{"formula": "Ti-substituted Hf0.5Zr0.5O2 with the tetragonal P42/nmc structure and an Ti cation fraction of 12.5%", "case": "epitaxially strained to the (001) plane of the polar phase at -2% biaxial strain, in its own lowest-energy orientation, single Hf14Zr14Ti4O64 SQS", "xc": "r²SCAN+rVV10", "remark": "the tetragonal cell is distorted, and is tetragonal only on average", "mean Born effective charge on Ti atoms [e]": 5.27, "mean Born effective charge on Hf atoms [e]": 5.32, "mean Born effective charge on Zr atoms [e]": 5.38, "mean Born effective charge on O atoms [e]": -2.67}